Computed values

formula	case	method	Hf–O(phenolic) bond length [Å]	shortest hafnium–hydroxide bond length [Å]	maximum Hf–OH bond distance [Å]
[Hf(C₆H₅O₃)(OH)₅]2− in water	octahedral, singlet, ligand bound by 1 phenolic O; ligand, in any protonation state: maltolate	B3LYP-D4/C-PCM with no outer waters	2.167	2.082	2.124